First-principles data

[DFT-PBEsol] w-Al0.75Sc0.25N with 4.17% As on the anion sublattice, σ = 0, single SQS configuration, Al36Sc12N46As2: static dielectric tensor component ε11 = ε22 at constant strain (3 ∥ c) = 10.45, static k value along c at fixed strain = 13.75
[DFT-PBEsol] wurtzite Al0.75Sc0.25N with Ga on 16.7% of the cation sites, (0001) film at +3% biaxial strain, one quasi-random Al28Sc12Ga8N48 cell (remark: not checked against measurements): static dielectric tensor component ε11 = ε22 at constant strain (3 ∥ c) = 10.49, static k value along c at fixed strain = 15.25
[DFT-PBEsol] wurtzite AlN containing 16.7 at.% scandium relative to total cations, (0001) film, +3% biaxial strain, one Al40Sc8N48 SQS (remark: not checked against measurements): static dielectric tensor component ε11 = ε22 at constant strain (3 ∥ c) = 9.65, static k value along c at fixed strain = 13.67
[DFT-PBEsol] wurtzite GaN containing 25 at.% lanthanum relative to total cations, σ = 0, single SQS configuration, Ga36La12N48 (remark: not checked against measurements): static dielectric tensor component ε11 = ε22 at constant strain (3 ∥ c) = 15.45, static k value along c at fixed strain = 18.32
[DFT (LDA)] wurtzite-structure AlN containing 4.17 at.% lithium and 4.17 at.% tantalum relative to total cations, σ = 0, single SQS configuration, Al44Li2Ta2N48: static dielectric tensor component ε11 = ε22 at constant strain (3 ∥ c) = 8.55, static k value along c at fixed strain = 10.81
[DFT (LDA)] wurtzite AlN with B on 4.17% of the cation sites and Y on 4.17% of the cation sites, stress-free, one quasi-random Al44B2Y2N48 cell: static dielectric tensor component ε11 = ε22 at constant strain (3 ∥ c) = 8.72, static k value along c at fixed strain = 10.11
[DFT-HSE06] Al0.75Sc0.25N (wurtzite), Si content 18.8% of cation sites, compensating cation vacancies 6.25% of cation sites, σ = 0, single SQS configuration, Al24Sc12Si9N48: static dielectric tensor component ε11 = ε22 at constant strain (3 ∥ c) = 9.22, static k value along c at fixed strain = 16.06
[DFT-PBEsol] ZnO in the wurtzite structure, σij = 0 for all components: static dielectric tensor component ε11 = ε22 at constant strain (3 ∥ c) = 10.02, static k value along c at fixed strain = 10.86